First-principles data

Calculations on ZrSc₃ (Pmmn) with LDA (remark: doubtful: it includes the strain energy of another functional's geometry) yield an E_f of 0.03 eV per atom.
Calculations on VHfS₂Se₂ (C2/m) with r2SCAN+D3(BJ) yield a total magnetic moment per atom of 0.17 Bohr magnetons per atom.
With HSE06, we obtain for a neutral H interstitial in VW7 (P4/mmm) (32-atom cell, V-rich) (remark: doubtful: it includes the strain energy of another functional's geometry) a ΔEf of 0.43 eV.
With r2SCAN, we obtain for the (11-20) surface of NbW2AlN4 (P3m1) (4.5 Å film) a mean NN distance of 1.934 Å, a z_max − z_min of the slab's atomic positions of 3.594 Å and a separation of the closest pair of atoms of 1.826 Å.
Calculations on a neutral B interstitial in Sc4BiTe2Se (P2/m) (32-atom cell) with r2SCAN+SOC yield a D(E) averaged from about 0.4 eV below to about 0.4 eV above EF of 0.562 states/eV per atom.
With r2SCAN, we obtain for the (110) surface of Mn3Pt2Ni5 (Pmmm) (6.3 Å film) a mean NN distance of 2.496 Å, a z_max − z_min of the slab's atomic positions of 4.382 Å and a separation of the closest pair of atoms of 2.420 Å.
With r2SCAN+D3(BJ), we obtain for a neutral sulfur vacancy (site 6 of 7) in Sn₂Hf₂S₇Se (Pm) (24-atom cell, from the pure elements) a ΔEf of 2.31 eV.
Calculations on oxygen incorporated on the nitrogen sublattice (next to 6 Sc) in AlSc₆N₇ (R3̄) (1 in 14) with PBEsol (remark: doubtful) yield an energy of substitution of -3.10 eV.